r2SCAN+rVV10 gives the (112) surface of Si2BAs (I-42d, no. 122) a surface formation energy of 1.63 J m-2.

r2SCANh predicts that ordered AgGaSe1.5S0.5 (C2, no. 5) has a calculated bandgap of 1.68 eV.